First-principles data

DFT (r2SCAN) gives Mn-segregated Rh(111)/Ti(0001) coincidence interface (one solute atom per 1.00 nm², matched at 16:13 surface cells, rotated by 13.9°, Ti strained by 1.6% and 1.6%) (remark: not checked against measurements; an idealized interface, with no sites tried inside the Ti; the conductor would break within itself first) a free-surface segregation energy from a substitutional site in bulk Rh (negative if bound) (solute on the Ti fracture surface) of 1.27 eV.
r²SCAN+rVV10//rev-vdW-DF2 predicts that the reaction CH2CCCCH* → CH2CCC* + CH* on Co/Si-terminated CoSi2(110) (remark: the same calculation in rev-vdW-DF2 missed its lab check; the surface itself rearranges) has an activation barrier from the adsorbed reactant of 1.39 eV.
DD-r²SCAN gives the sulfur–scandium complex (SN–ScAl) in wurtzite AlN [P63mc] (in its lowest form at each charge) (remark: not checked against measurements) a relaxation volume (charge +1, Fermi level at the valence band top) of 18.7 Å³, a relaxation volume (charge +1, Fermi level at the conduction band bottom) of 25.7 Å³, a slope of the formation energy with tensile biaxial strain in the (001) plane (charge +1, Fermi level at the valence band top) of -388 meV/% and a slope of the formation energy with tensile strain under uniaxial stress along [100] (charge +1, Fermi level at the valence band top) of -138 meV/%.
PBEsol ΔSCF on r²SCAN+rVV10 geometries gives an O atom (in C3H9O4Si; bonded to O and Si) of the adsorbed product of the step O-SiHMe(OEt)* + O3 → O-SiH(OEt)(OOOMe)* (earlier: SiHMe(OEt)2 binds at O-H and loses OEt as EtOH) on OH-terminated α-cristobalite SiO2(101) bearing 4.9 single Si–OH groups per square nanometer (coverage 0.61 per nm²) (remark: not checked against measurements; the product may have lower forms; less sure, as electrons probably drifted into a level that the hole pulls down) a core-level O 1s binding-energy shift (relative to O bonded to O in gaseous O3) of -3.48 eV.
hybrid DFT (HSE06) predicts that substitutional bismuth on the sulfur site (BiS) in ordered GeSe0.25S0.75 [P-1] (an ordered alloy, on the 2i site with 3 Ge neighbours at a mean 2.43 Å) (remark: not checked against measurements) has a highest stable charge of 1 e and a lowest stable charge of -1 e.
DFT (r2SCAN) gives Be on Ga's site next to Ge on Ga's site in β-Ga2O3 [C2/m] (charge 0, on the Ga site with 4 O at 1.84 to 1.87 Å, atom: Be with 4 O at 1.64 to 1.78 Å, part of the defect) a Bader charge of Be (ground state) of 1.75 e.
B3LYP-D4/C-PCM predicts that the first intermediate in the aqueous cleavage of the Si-Si bond of SiF3-SiH2OH (a cluster model of silicon) by OH⁻ (3 further explicit waters, etchant at 1 mol/L, associative path; at this point: adduct) has a Si-Si distance (bond to the leaving group) of 2.345 Å, a Si-O distance (new bond) of 1.685 Å and an angle between the new bond and the bond to the leaving group of 122 degrees.
binary-encounter-Bethe (BEB) theory on G0W0 levels//ωB97X-D3(BJ) predicts that gaseous AlMe2(AsH3) (name: (arsine)dimethylaluminium) (remark: not checked against measurements) has a total electron-impact ionization cross section at 8 eV of 0.554 Å², a total electron-impact ionization cross section at 10 eV of 1.19 Å², a total electron-impact ionization cross section at 12 eV of 2.18 Å², a total electron-impact ionization cross section at 15 eV of 4.31 Å², a total electron-impact ionization cross section at 20 eV of 8.34 Å² and a total electron-impact ionization cross section at 30 eV of 13.3 Å².
hybrid DFT (HSE06) gives the calcium–hydrogen complex (Ca_Al–H_i) in α-Al2O3 (charge +1, spin 1/2, about C1 symmetry, nucleus: O with 4 Al at 1.86 to 1.99 Å, 2.58 Å from the atom with the most spin) a principal ¹⁷O hyperfine value (smallest in size) of 1.14 MHz, a principal ¹⁷O hyperfine value (middle in size) of 1.17 MHz, a principal ¹⁷O hyperfine value (largest in size) of -14.1 MHz and a core-polarization part of the isotropic ¹⁷O hyperfine coupling of 4.00 MHz.
HSE06 on r²SCAN geometries gives V on B's site at the perfect screw dislocation in BN [F-43m] (Burgers vector 1/2⟨110⟩, line along ⟨110⟩, lowest core structure found, one defect per 10.2 Å of line) (remark: not checked against measurements) a transition level above the bulk valence band (0/-1, in the bulk) of 5.47 eV.
DFT (r2SCAN) predicts that a Ga atom (bonded to 4 O; 3.04 Å from the defect) at interstitial H (charge -1; as a hydroxyl; nearest metals Zn at 2.4 Å, Zn at 2.5 Å, Zn at 2.5 Å, Ga at 2.5 Å and Zn at 2.9 Å) in amorphous In-Ga-Zn oxide (In:Ga:Zn = 1:1:2) (remark: such values missed their lab check; a learned potential made the glass; it may ionize in a larger cell; metals trap two of the electrons, and in HSE06 such forms are almost never as stable as charge +1) has a quadrupole coupling C_Q of ⁷¹Ga of 9.9 MHz and a field-gradient asymmetry η of 0.63.
r²SCAN+rVV10 on rescaled r²SCAN geometries predicts that B bound to the N vacancy in ZrN [Fm-3m] (remark: not checked against measurements) has a log10 of the vacancies per host atom needed to trap half of the B (100 °C) of -64.4, a log10 of the vacancies per host atom needed to trap half of the B (400 °C) of -35.4 and a log10 of the vacancies per host atom needed to trap half of the B (800 °C) of -22.0.
DFT (r2SCAN) predicts that an O atom (bonded to 1 In and 3 Zn; 2.93 Å from the defect) at interstitial H (charge -1; as H on metal; nearest metals Zn at 1.6 Å, In at 1.9 Å, Zn at 2.2 Å, Zn at 3.1 Å and In at 3.2 Å) in amorphous In-Zn-O with In:Zn = 1:5 (remark: not checked against measurements; a learned potential made the glass; usually not the lowest form at this charge; includes a lasting rearrangement of the glass; without the cell's charged background, about 0.2 eV higher per unit of positive charge; with the core hole its sign may differ) has an initial-state O 1s binding-energy shift (relative to its element's mean in the defect-free film) of -0.29 eV and an initial-state O 1s binding-energy shift (relative to the same atom without the defect) of -0.28 eV.
DFT (r2SCAN) gives the aluminum–tantalum complex (AlZr–TaHf) in ordered Hf0.5Zr0.5O2 [Pc] (polar orthorhombic phase, Hf and Zr in alternate (001) planes, charge 0) (remark: such values missed their lab check, which had only other elements) an initial-state Hf 4f binding-energy shift from the perfect crystal (one atom 5.3 Å from the defect's centre) of -0.09 eV.
r²SCAN+rVV10 predicts that a short-circuited metal-ferroelectric-metal capacitor of P4mm PbTiO3(001) with RuO2-terminated SrRuO3(001) as the metal (17 cation planes thick, ending in PbO, cubic perovskite SrRuO3 strained to fit the film, abrupt single-domain model, with Ca in place of all the outermost cations at its top interface, polarized away from the top interface, planes counted from the interface that the polarization points away from) (remark: not checked against measurements) has a mean cation Bader charge in cation plane 7 of 1.44 e, a mean cation Bader charge in cation plane 8 of 2.31 e, a mean cation Bader charge in cation plane 9 of 1.44 e, a mean cation Bader charge in cation plane 10 of 2.31 e, a mean cation Bader charge in cation plane 11 of 1.44 e and a mean cation Bader charge in cation plane 12 of 2.31 e.
DFT (r2SCAN) predicts that the 102 O atoms in amorphous Ga-Zn-O with Ga:Zn = 5:1 (defect-free, quenched sample 5) (remark: not checked against measurements; a learned potential made the glass) has a mean initial-state O 1s binding-energy shift (of the 33 bonded to 2 Ga and 1 Zn, relative to the mean of all) of -0.11 eV, a mean initial-state O 1s binding-energy shift (of the 52 bonded to 3 Ga, relative to the mean of all) of 0.15 eV, a mean initial-state O 1s binding-energy shift (of the 6 bonded to 3 Ga and 1 Zn, relative to the mean of all) of 0.22 eV, a mean initial-state O 1s binding-energy shift (of the 3 bonded to 4 Ga, relative to the mean of all) of -0.14 eV and a mean initial-state O 1s binding-energy shift (of the 4 bonded to 1 Ga and 2 Zn, relative to the mean of all) of -0.49 eV.
DFT (r2SCAN) gives antipolar o-ZrO2 (Pbca) with 12.5% of cation sites occupied by Sc and 6.25% by Mo (stress-free, one quasi-random Zr26Sc4Mo2O64 cell) (remark: not checked against measurements) an energy relative to the polar Pca21 phase of 2.2 meV per formula unit.
rev-vdW-DF2 predicts that atomic I adsorbed on Co/Si-terminated CoSi(100) precovered with 2.6 acac per nm² (1.56 nm² cell, acac: acetylacetonate) (remark: the layer rearranges into a higher form than its reference, and a lower one may exist) has a net Bader charge on the adsorbate of -0.40 e, a work function change on adsorption of 0.09 eV and a highest harmonic wavenumber of the adsorbate of 107 cm-1.
DFT (r2SCAN) gives the chlorine–oxygen complex (Cl_O–O_i) in monoclinic ZrO2 [P21/c] (charge +1, at a 3-fold site of O, C1 symmetry, atom: the defect's O, with 1 O and 2 Zr as neighbours) a single-atom (Einstein) wavenumber (stiffest axis, with all other atoms held) of 658 cm-1, a single-atom (Einstein) wavenumber (middle axis, with all other atoms held) of 433 cm-1 and a single-atom (Einstein) wavenumber (softest axis, with all other atoms held) of 228 cm-1.
DFT (r2SCAN) gives an H atom (neighbours Ga at 1.54 Å (which has 3 O); nearest O at 2.71 and 2.78 Å) at an O vacancy holding one H (charge -1; as H on metal; the missing O was bonded to 2 Ga and 1 Zn; nearest metals Zn at 1.7 Å, Ga at 1.7 Å, Ga at 2.1 Å, Zn at 3.4 Å and Ga at 3.5 Å) in amorphous Ga-Zn oxide (Ga:Zn = 1:1) (remark: such values missed their lab check, which had only other elements; a learned potential made the glass; metals trap two of the electrons) a quadrupole coupling C_Q of ²H of 0.081 MHz and a field-gradient asymmetry η of 0.07.
ωB97X-D3(BJ) gives an intermediate of the gas-phase ligand exchange Ti(CH3CH(CH3)O)4 + BH3 → TiH(CH3CH(CH3)O)3 + BH2OCH(CH3)2 (singlet, with both the old and the new bonds) a Ti-O distance (bond that the reaction breaks) of 1.94 Å, a Ti-O Mayer bond order (bond that the reaction breaks) of 0.51, a B-H distance (bond that the reaction breaks) of 1.25 Å, a B-H Mayer bond order (bond that the reaction breaks) of 0.74, a Ti-H distance (bond that the reaction forms) of 2.10 Å and a Ti-H Mayer bond order (bond that the reaction forms) of 0.21.
r²SCAN+rVV10 + harmonic transition-state theory on rescaled r²SCAN geometries and vibrations predicts that interstitial sulfur (S_i) diffusion in Pt [Fm-3m] (remark: not checked against measurements; run without spin, though r2SCAN would give the crystal moments; the small cell strains the interstitial, raising its energy; the small cell strains the saddle, raising its energy; most of the impurity would be trapped at vacancies, so a measured diffusivity would be lower) has a log10 of the diffusivity in m²/s (100 °C) of -19.2, a log10 of the diffusivity in m²/s (400 °C) of -13.5, a log10 of the diffusivity in m²/s (800 °C) of -10.9, an activation energy of diffusion (Arrhenius slope at 400 °C) of 0.95 eV and a log10 of the diffusion prefactor D0 in m²/s (400 °C) of -6.4.
TASK on r²SCAN geometries predicts that ZnTe (F-43m) with Na on 6.25% of the Zn sites (1.1×10²¹ cm⁻³) (periodic array of neutral dopants, at the undoped r2SCAN+rVV10 lattice, no spin-orbit coupling) (remark: not checked against measurements) has a band velocity relative to the undoped band's (corrected for the array's band folding, at the Fermi surface) of 0.84, a spectral weight kept by the unfolded band (at the Fermi surface) of 80 %, a share of the band on Na (at the Fermi surface) of 0.2 % and a share of the band on the replaced atom before doping (at the Fermi surface) of 1.1 %.
transition-state theory with Eckart tunneling on ωB97M-V//ωB97X-D3(BJ) gives the vapor-phase conversion of Al(CH3)2Cl and CF3 into Al(CH2)(CH3)Cl and CHF3 by an abstraction mechanism a log10 of the rate constant in cm³ molecule⁻¹ s⁻¹ (100 °C, high-pressure limit) of -18.5, a log10 of the rate constant in cm³ molecule⁻¹ s⁻¹ (200 °C, high-pressure limit) of -17.8, a log10 of the rate constant in cm³ molecule⁻¹ s⁻¹ (300 °C, high-pressure limit) of -17.2 and a log10 of the rate constant in cm³ molecule⁻¹ s⁻¹ (400 °C, high-pressure limit) of -16.8.
PBE0-D3(BJ)//ωB97X-D3(BJ) predicts that the gas-phase ligand exchange RuH(O)F3 + BH3 → RuH2(O)F2 + BH2F (remark: not checked against measurements; a species has a lower, rearranged form) has a reaction enthalpy at 298 K of -187.2 kJ/mol.
PBEsol on r²SCAN geometries gives an Sb atom inserted into amorphous Ta75Si25 (relaxed from the largest voids, mean over sites) (remark: not checked against measurements; a learned potential made the glass) a solution energy (against bulk Sb) of 1.79 eV.
r²SCAN+rVV10 on rev-vdW-DF2 geometries gives an ordered monolayer of the aminosilane C15H36N2Si (O-H* + R-SiMe2(NMe2) → O-SiMe2R* + HNMe2, R = 11-aminoundecyl) on β-Si3N4(0001) with surface densities of 6.0 nm⁻² for OH and 6.0 nm⁻² for NH (2 molecules per nm², 1 per cell) (remark: not checked against measurements; the uncoated surface has a lower, rebuilt form) a reaction energy per molecule (from the uncoated surface and the gas, negative if favourable) of -1.67 eV.
binary-encounter-Bethe (BEB) theory on Hartree-Fock orbitals with an ωB97M-V threshold gives gaseous Zr(GeH3)(NMe2)3 (name: tris(dimethylamido)(germyl)zirconium) (remark: not checked against measurements) a total electron-impact ionization cross section at 70 eV of 31.8 Å², a total electron-impact ionization cross section at 100 eV of 30.8 Å², a total electron-impact ionization cross section at 200 eV of 24.2 Å², a total electron-impact ionization cross section at 500 eV of 14.1 Å² and a total electron-impact ionization cross section at 1000 eV of 8.54 Å².
hybrid DFT (HSE06) predicts that the gallium–vacancy complex (GaAs–VAs) in zincblende GaAs [F-43m] (charge 0, spin 1/2, about C1 symmetry, nucleus: Ga with 3 As at 2.47 to 2.50 Å and 1 Ga at 2.58 Å, 2.58 Å from the atom with the most spin) (remark: the isotropic part lacks core polarization) has an isotropic ⁶⁹Ga hyperfine coupling a of 512 MHz and an axial ⁶⁹Ga hyperfine coupling b (A∥ = a + 2b) of 36.1 MHz.
HSE06 on r²SCAN geometries predicts that an O atom (bonded to 2 In and 2 Zn; 3.00 Å from the defect) at an O vacancy holding one H (charge +1; as H on metal; the missing O was bonded to 5 Zn; nearest metals Zn at 1.9 Å, Zn at 2.0 Å, Zn at 2.1 Å, Zn at 2.4 Å and Zn at 2.5 Å) in amorphous In-Zn-O with In:Zn = 1:2 (remark: such values missed their lab check; a learned potential made the glass) has a quadrupole coupling C_Q of ¹⁷O of -3.34 MHz.
PBE0-D3(BJ)/SMD//B3LYP-D4 with no outer waters gives [VO(C6H5O2)(OH)(H2O)2]⁺(aq) + C6H6O2(aq) ⇌ [VO(C6H5O2)2(H2O)2]⁺(aq) + H2O (ligand, in any protonation state: catecholate) (remark: not checked against measurements, and ωB97M-V/SMD's mean absolute error on binding constants is 9.3 log units) a log10 of the equilibrium constant at 25 °C of 0.8.
RPBE//r²SCAN+rVV10 predicts that the etch step (*N)(*O)2Si(NH2) + HF(g) + H2O(g) → (*N)(*O)SiF(NH2) + *OH + H2O(g) (HF breaking the Si-O back bond, with H2O as the proton's relay) on amorphous Si2N2O with 1.7 × 10¹⁴ NH2/cm², 3.4 × 10¹⁴ OH/cm² and 3.4 × 10¹⁴ NH/cm² (at the Si that starts bonded to O at 1.63, O at 1.64, N at 1.71 and N at 1.72 Å, whose 1.63 Å bond breaks, 1.18 nm² cell) (remark: not checked against measurements; one patch of a glass that a learned potential made; one site of one small amorphous model; the surface is metastable, as it has a lower form) has a co-adsorption energy of both molecules before reaction (negative if bound) of -0.81 eV and a reaction energy (from the separated reactants to the separated products, at the best site found) of -0.09 eV.